Computed values

formula	symmetry	system	theory	remark	F 1s XPS chemical shift vs. F on the O site (q = +1) [eV]
alpha-Al₂O₃	R3̄c	oxygen-site fluorine neighboring oxygen-site fluorine, charge 0, atom: F with 2 Al at 1.74 to 1.82 Å, part of the defect	PBEsol ΔSCF on r2SCAN geometries	such values missed their lab check, which had only other elements	-1.96